First-principles data

DD-PBE0 on HSE06 geometries gives Si on B's site next to a vacancy of N in BN (F-43m) (charge +1, spin 1/2, about Cs symmetry, nucleus: B with 4 N at 1.55 to 1.56 Å, 2.47 Å from the atom with the most spin, mean of 2 alike) a ¹¹B Fermi contact term A_iso of 11.4 MHz, an axial part b of the boron-11 hyperfine tensor (where A∥ = a + 2b) of 1.77 MHz, a nuclear quadrupole coupling constant of ¹¹B of -0.15 MHz and a site spin magnetisation (Voronoi-cell integration) of 0.014 electrons.